DFT results

| formula | theory | remark | result |
|---|---|---|---|
| In-doped a-Ti0.50Si0.50/Si contact sample 9 (dopant on Si site 4, layer 2, coordination: 2 Ti + 4 Si) | r²SCAN (VASP, relaxed) | - | segregation energy from the bulk -1.95 eV; shift of the electron barrier 0.238 eV; volume added by the dopant 6.11 Å³ |
| oxygen adsorbed on a single atomic layer of palladium on platinum (111) | the mean of r²SCAN and BEEF-vdW | - | O adsorption energy at 1/4 ML -1.26 eV; O adsorption energy from 1/4 to 1/2 ML -0.669 eV; O adsorption energy from 1/2 to 1 ML 0.602 eV; change in work function at 1/4 ML 0.60 eV; upright O vibration at 1/4 ML 455 cm⁻¹; energy of swapping the top two layers under oxygen 0.033 eV/atom |
| S_Si at the a-Ti0.50Si0.50/Si contact (plane 4, site 8, 4 Si neighbours, wide sample 9) | DFT (r2SCAN) | - | volume added by the dopant 0.488 Å³; energy left once the dopant is taken out 0.0015 eV; volume change left once the dopant is taken out, in size 0.70 Å³ |
| a-Co0.50Si0.50/Si (contact sample 2, dopant: Sb_Si, plane 3, site 3, NN: 4 Si) | r²SCAN (VASP, relaxed) | - | segregation energy from the bulk -0.821 eV; shift of the electron barrier -0.587 eV; volume added by the dopant 8.10 Å³ |
| a (11-21) grain boundary in Ru with C in hole 1 | PET-MAD (a learned potential, grain ang: 18, relaxed ang: 13) | - | segregation energy per defect -0.26 eV; excess volume 0.308 Å |
| O* on the Ni(111)-supported V monolayer with +5% applied strain | PET-MAD (a learned potential) | - | O adsorption energy at 1/4 ML -5.88 eV; O adsorption energy from 1/4 to 1/2 ML -5.50 eV; O adsorption energy from 1/2 to 1 ML -4.49 eV; upright O vibration at 1/4 ML 560 cm⁻¹ |
| H hopping along NH(for O)-Ga(for Si⁴⁺)-O in amorphous SiO2, model A (around 12: Si-O-Si 123° and 154°) | PET-MAD (a learned potential) | - | energy change in the hop 0.999 eV; migration barrier 1.28 eV |
| chemisorbed oxygen on Cu/Ni(111) capped with one monolayer of Ni (+7% strain) | r²SCAN (VASP) | - | O adsorption energy at 1/4 ML -3.17 eV; upright O vibration at 1/4 ML 444 cm⁻¹ |
| O/Zr(0001) (ε = +4%) | HSE06 (our DFT code) | - | O adsorption energy at 1/4 ML -6.41 eV; change in work function at 1/4 ML -0.23 eV |
| oxygen on Mo(110) at -2% strain | the mean of r²SCAN and BEEF-vdW | - | O adsorption energy at 1/4 ML -4.22 eV; O adsorption energy from 1/4 to 1/2 ML -3.86 eV; O adsorption energy from 1/2 to 1 ML -3.30 eV; change in work function at 1/4 ML 0.05 eV; energy of swapping the top two layers under oxygen 0.00 eV/atom |
| 3-fold supercell of a Σ3(111) copper boundary whose tight-site atom is replaced by S | PET-MAD (a learned potential) | - | segregation energy per defect 0.0942 eV; boundary energy 0.112 J/m²; excess volume 0.860 Å |
| S-doped a-Ti0.50Ge0.50/Ge contact sample 1 (dopant on Ge site 1, layer 1, coordination: 1 Ti + 4 Ge) | r²SCAN (VASP, relaxed) | - | segregation energy from the bulk -1.90 eV; shift of the electron barrier -0.144 eV; volume added by the dopant -4.73 Å³ |
| O/Zn(0001) (ε = -4.9%) | r²SCAN (our DFT code) | may be unconverged | change in work function at 1/4 ML 1.26 eV |
| N migrating via a 123° Si⁴⁺-O-Si⁴⁺ linkage (across linkage 2) in model A of the amorphous SiO2 network | PET-MAD (a learned potential) | - | energy change in the hop 0.03 eV; migration barrier 0.125 eV |
| O adlayer formed by exposing a monolayer of Rh on Ir(111) to 1000 langmuir of O2 at 250 K | kinetic Monte Carlo on the mean of r²SCAN and BEEF-vdW | - | oxygen coverage 0.51 ML |
| Se substituting for Si in the amorphous Ti0.50(Si,Ge)0.50 film of a contact to Si0.5Ge0.5 (sample 4, site 2, 5 Ti and 2 Si neighbors) | r²SCAN (VASP, relaxed) | - | segregation energy from the bulk -1.78 eV; shift of the electron barrier 0.120 eV; volume added by the dopant 9.69 Å³ |
| Cu Σ5(210) GB + 3 C_i (sites 1, 2, 3) | PET-MAD (a learned potential) | - | segregation energy per defect -0.701 eV; boundary energy -1.39 J/m²; excess volume 1.61 Å |
| B_Si defect coordinated to 1 Ge and 3 Si at site 1 in plane 4 of Si0.5Ge0.5/a-Ti0.33(Si,Ge)0.67 junction sample 4 | PET-MAD (a learned potential, unrelaxed) | - | segregation energy from the bulk -0.0703 eV |
| Ru (11-22) grain boundary with B at interstitial site 1 | PET-MAD (a learned potential) | - | segregation energy per defect -1.71 eV; boundary energy -0.618 J/m²; excess volume 0.270 Å |
| O2 on Re(0001), with oxygen at 3/8 ML, beside the pair | r²SCAN (VASP) | - | O2 dissociation barrier 0.00 eV; O2 dissociative adsorption energy -6.82 eV; work function before O2 arrives 5.40 eV |
| Σ19(116) grain boundary in Ir, second form, with its tight atom taken out, in a 2-fold cell | PET-MAD (a learned potential) | - | segregation energy per defect -0.942 eV; boundary energy 1.75 J/m²; excess volume 0.319 Å |
| C migration along Si³⁺–O–Ge (Ge substituting for Si⁴⁺) at the Si(110)/SiO2 interface under -4.0% strain (model C, across bridge 13, Si–O–Si angle 136°) | PET-MAD (a learned potential) | - | formation energy relative to the atom in crystalline Si 1.66 eV; energy change in the hop 1.40 eV |
| S-doped Ru (10-12) GB (substitutional, tight site) | PET-MAD (a learned potential) | - | segregation energy per defect -1.14 eV; excess volume 0.647 Å |
| a Σ13(510) grain boundary in Cu with O in hole 1 and O for its tight atom | LDA (CP2K, unrelaxed, minimal basis) | - | specific resistance 0.8593 fΩ m² |